Calculated properties

| crystal | system | functional | remark | result |
|---|---|---|---|---|
| amorphous InGaZnO4 of low density (5.24 g/cm³) | Zn atom (bonded to 4 O; 2.83 Å from the defect) at interstitial H (charge -1; as H on metal; nearest metals In at 1.8 Å, In at 1.9 Å, Zn at 2.8 Å, Zn at 3.0 Å and Zn at 3.3 Å) | LAK on r²SCAN geometries | such values missed their lab check; a learned potential made the glass; usually not the lowest form at this charge; includes a lasting rearrangement of the glass; the sign means little, as η is near 1 | nuclear quadrupole coupling constant C_Q of ⁶⁷Zn -22.7 MHz |
| amorphous oxide with a metal composition of In:Ga:Zn = 1:1:4 | Zn atom (bonded to 4 O at 1.94 to 1.99 Å), melt-quench model no. 1, without defects | r²SCAN with semicore states | such values missed their lab check; a learned potential made the glass | nuclear quadrupole coupling constant C_Q of ⁶⁷Zn 15.8 MHz |
| amorphous In-Zn mixed oxide with a molar In-to-Zn ratio of 1:3 | Zn atom (bonded to 4 O; to 5 O without the defect; 3.18 Å from the defect) at interstitial H (charge -1; as H on metal; nearest metals Zn at 1.6 Å, Zn at 1.9 Å, In at 2.7 Å, Zn at 2.9 Å and Zn at 2.9 Å) | LAK on r²SCAN geometries | such values missed their lab check; a learned potential made the glass; usually not the lowest form at this charge; includes a lasting rearrangement of the glass | nuclear quadrupole coupling constant C_Q of ⁶⁷Zn 18.3 MHz |
| amorphous oxide with a metal composition of In:Ga:Zn = 1:3:6 | Zn atom (bonded to 4 O; 2.51 Å from the defect) at interstitial H (charge -1; as a hydroxyl; nearest metals Zn at 2.5 Å, Zn at 2.6 Å, In at 2.7 Å, Ga at 3.0 Å and Zn at 3.0 Å) | HSE06 on r²SCAN geometries | such values missed their lab check; a learned potential made the glass; it may ionize in a larger cell; metals trap two of the electrons, and in HSE06 such forms are almost never as stable as charge +1; includes a lasting rearrangement of the glass | nuclear quadrupole coupling constant C_Q of ⁶⁷Zn 26.9 MHz |
| amorphous oxide with a metal composition of In:Ga:Zn = 1:3:2 | Zn atom (bonded to 5 O; 2.72 Å from the defect) at interstitial H (charge -1; as a hydroxyl; nearest metals Zn at 2.4 Å, In at 2.7 Å, Ga at 2.7 Å, Zn at 2.7 Å and In at 2.8 Å) | DFT (r2SCAN) | such values missed their lab check; a learned potential made the glass; metals trap two of the electrons, and in HSE06 such forms are almost never as stable as charge +1; includes a lasting rearrangement of the glass | nuclear quadrupole coupling constant C_Q of ⁶⁷Zn -27.2 MHz; quadrupolar asymmetry parameter η_Q 0.50 |
| amorphous oxide with a metal composition of In:Ga:Zn = 4:2:3 | Zn atom (neighbours O at 1.90, 1.97, 2.00 and 2.06 Å; nearest metal Zn at 3.18 Å; 2.22 Å from the defect) at interstitial H (charge +1; as a hydroxyl; nearest metals Zn at 2.2 Å, Zn at 2.6 Å, In at 2.6 Å, In at 2.7 Å and In at 2.8 Å) | LAK on r²SCAN geometries | such values missed their lab check; a learned potential made the glass | nuclear quadrupole coupling constant C_Q of ⁶⁷Zn 18.8 MHz; quadrupolar asymmetry parameter η_Q 0.53 |
| amorphous Ga-Zn mixed oxide with a molar Ga-to-Zn ratio of 1:5 | Zn atom (bonded to 4 O; 3.36 Å from the defect) at an O vacancy (charge 0; the missing O was bonded to 1 Ga and 2 Zn; nearest metals Ga at 1.6 Å, Zn at 1.6 Å, Zn at 1.7 Å, Zn at 3.2 Å and Ga at 3.3 Å) | DFT (r2SCAN) | such values missed their lab check; a learned potential made the glass | nuclear quadrupole coupling constant C_Q of ⁶⁷Zn -29.6 MHz; quadrupolar asymmetry parameter η_Q 0.54 |
| amorphous In-Ga-Zn oxide (In:Ga:Zn = 2:1:2) | Zn atom (bonded to 4 O; 3.68 Å from the defect) at an O vacancy holding two H (charge 0; as two H on metals; the missing O was bonded to 3 In and 1 Ga; nearest metals Ga at 1.9 Å, In at 2.3 Å, In at 2.6 Å, In at 2.6 Å and Ga at 3.3 Å) | LAK on r²SCAN geometries | such values missed their lab check; a learned potential made the glass | nuclear quadrupole coupling constant C_Q of ⁶⁷Zn 16.3 MHz |